First-principles data

formula; symmetry; case; functional; magnetic moment per atom [Bohr magnetons per atom]
ZrCrAs (zirconium chromium arsenide); Pnma; at the lattice parameters of ZrCrP; r²SCAN+rVV10; 0.00